Computed values

oxidation of the Si–H bond in SiF3-H by H2SO5 in aqueous solution, stepwise oxidation mechanism, with 3 additional explicit waters, etchant as a preformed complex at 1 M / ωB97M-V/SMD//B3LYP-D4 (remark: this method missed its lab check) / E_el(reactant complex) − E_el(separated reactants) -14.9 kJ mol⁻¹ / TS1 electronic energy relative to infinitely separated reactants (Si-O bond forming, H transferring) 9.4 kJ mol⁻¹ / electronic energy of INT (adduct) relative to infinitely separated reactants -3.4 kJ mol⁻¹ / TS2 electronic energy relative to separated reactants (H-O forms, Si-H breaks, O-O breaks, H transfer) 54.4 kJ mol⁻¹ / electronic energy of the product complex relative to the isolated reactants -488.6 kJ mol⁻¹
wet-etch step in which aqueous F⁻ breaks the Hf-O bond of the HfO2 cluster model Hf(OH)3-OHf(OH)3, 6 additional explicit water molecules, 1 M etchant, pathway in which the metal first binds the incoming group / ωB97M-V/SMD//B3LYP-D4 (remark: this method missed its lab check; includes the metal's uptake of water; the metal may hold too few waters; forms with a further bridge, which can be much lower, were left out) / E_el(reactant complex) − E_el(separated reactants) -203.3 kJ mol⁻¹ / ΔE‡_el (separated reactants → TS1, Hf-F bond formation) -170.5 kJ mol⁻¹ / electronic energy change from separated reactants to the intermediate in which the metal has gained a ligand other than water and the bond is still intact -228.6 kJ mol⁻¹ / electronic energy of the second saddle point (Hf-O breaking) relative to the separated-reactant asymptote -187.0 kJ mol⁻¹ / electronic energy of the product complex relative to the isolated reactants -206.4 kJ mol⁻¹